DFT results

rev-vdW-DF2 with HSE06 band edges gives Ba on the C site (Ba_{C}) in β-SiC (chemical potentials referenced to the elemental phases) (remark: not converged with the cell's size; an unsure finite-size correction; not checked against measurements) a formation energy with Fermi level in mid gap of 10.51 eV and a most stable charge with Fermi level in mid gap of 3 e.
rev-vdW-DF2 with HSE06 band edges gives Ge on Sc's site in cubic Sc2O3 (space group Ia-3) (on the 8a site with 6 O neighbours at a mean 2.12 Å, with the pure elements as reservoirs) (remark: not checked against measurements) a formation energy with Fermi level in mid gap of 5.64 eV and a most stable charge with Fermi level in mid gap of 1 e.
rev-vdW-DF2 with HSE06 band edges gives Zn on the As site (Zn_{As}) in alpha-As2Te3 (space group C2/m) (4i site, CN = 6 (Te), d_avg = 2.88 Å, each μ equal to that of the pure element) (remark: not checked against measurements) a formation energy with Fermi level in mid gap of -0.24 eV and a most stable charge with Fermi level in mid gap of -1 e.
r2SCAN with HSE06 band edges predicts that Mo on the Ba site (Mo_{Ba}) in tetragonal BaTiO3 (chemical potentials referenced to the elemental phases) (remark: the perfect host is probably unstable at 0 K; not checked against measurements) has a formation energy with Fermi level in mid gap of 3.18 eV and a most stable charge with Fermi level in mid gap of 4 e.
HSE06 predicts that an interstitial N atom (N_{i}) in 2H-MoSe2 (space group P63/mmc) (chemical potentials referenced to the elemental phases) (remark: a lower state may be missing; not checked against measurements) has a formation energy with Fermi level in mid gap of 3.03 eV, a most stable charge with Fermi level in mid gap of -1 e, a formation energy with Fermi level at valence band top (charge 0) of 3.05 eV and a formation energy with Fermi level at valence band top (charge -1) of 3.74 eV.
rev-vdW-DF2 with HSE06 band edges gives Ru on the Cd site (Ru_{Cd}) in wurtzite CdSe (chemical potentials referenced to the elemental phases) (remark: not checked against measurements) a formation energy with Fermi level in mid gap of 2.98 eV and a most stable charge with Fermi level in mid gap of 1 e.
HSE06 predicts that Re on the Ga site (Re_{Ga}) in ZnInGaO4 (space group R3m) (chemical potentials referenced to the elemental phases) (remark: a hybrid suits this metal reservoir poorly; not checked against measurements) has a formation energy with Fermi level in mid gap of 2.07 eV, a most stable charge with Fermi level in mid gap of 2 e, a formation energy with Fermi level at valence band top (charge +4) of -2.59 eV, a formation energy with Fermi level at valence band top (charge +3) of -2.04 eV, a formation energy with Fermi level at valence band top (charge +2) of -0.97 eV and a formation energy with Fermi level at valence band top (charge +1) of 1.40 eV.
rev-vdW-DF2 with HSE06 band edges predicts that As on Hf's site in HfZrO4 (space group P-1) (an ordered alloy, with the pure elements as reservoirs) (remark: not checked against measurements) has a formation energy with Fermi level in mid gap of 7.66 eV and a most stable charge with Fermi level in mid gap of -1 e.
rev-vdW-DF2 with HSE06 band edges gives Ir on the Si site (Ir_{Si}) in β-Si3N4 (space group P63/m) (chemical potentials referenced to the elemental phases) (remark: not checked against measurements) a formation energy with Fermi level in mid gap of 7.76 eV and a most stable charge with Fermi level in mid gap of 0.00 e.
r2SCAN with HSE06 band edges predicts that an interstitial Ru atom (Ru_{i}) in Pb2ZrTiO6 (space group R3m) (chemical potentials referenced to the elemental phases) (remark: a lower state may be missing; not checked against measurements) has a formation energy with Fermi level in mid gap of 2.28 eV and a most stable charge with Fermi level in mid gap of 2 e.
rev-vdW-DF2 with HSE06 band edges predicts that interstitial Cl in h-BN (space group P63/mmc) (with the pure elements as reservoirs) (remark: a lower state may be missing; not converged with the cell's size; not checked against measurements) has a formation energy with Fermi level in mid gap of 2.08 eV and a most stable charge with Fermi level in mid gap of -1 e.
r2SCAN+rVV10 with HSE06 band edges predicts that Ga on Ge's site in alpha-GeSe (space group Pnma) (with the pure elements as reservoirs) (remark: not checked against measurements) has a formation energy with Fermi level in mid gap of -0.15 eV and a most stable charge with Fermi level in mid gap of -1 e.
rev-vdW-DF2 with HSE06 band edges gives an interstitial C atom (C_{i}) in α-GeTe (space group R3m) (chemical potentials referenced to the elemental phases) (remark: a lower state may be missing; not checked against measurements) a formation energy with Fermi level in mid gap of 2.88 eV and a most stable charge with Fermi level in mid gap of -2 e.
HSE06 gives Al on the Hf site (Al_{Hf}) in monoclinic HfO2 (space group P21/c) (chemical potentials referenced to the elemental phases) (remark: a hybrid suits this metal reservoir poorly; not checked against measurements) a formation energy with Fermi level in mid gap of 3.58 eV, a most stable charge with Fermi level in mid gap of -1 e, a formation energy with Fermi level at valence band top (charge +1) of 4.13 eV and a formation energy with Fermi level at valence band top (charge -1) of 6.43 eV.
rev-vdW-DF2 with HSE06 band edges gives Zn on the Si site (Zn_{Si}) in sinoite (Si2ON2) (chemical potentials referenced to the elemental phases) (remark: an unsure finite-size correction; not checked against measurements) a formation energy with Fermi level in mid gap of 4.13 eV and a most stable charge with Fermi level in mid gap of -2 e.
r2SCAN with HSE06 band edges predicts that an interstitial Zn atom (Zn_{i}) in beta-MoSi2 (chemical potentials referenced to the elemental phases) (remark: an unsure finite-size correction; a lower state may be missing; not checked against measurements) has a formation energy with Fermi level in mid gap of 5.94 eV and a most stable charge with Fermi level in mid gap of 2 e.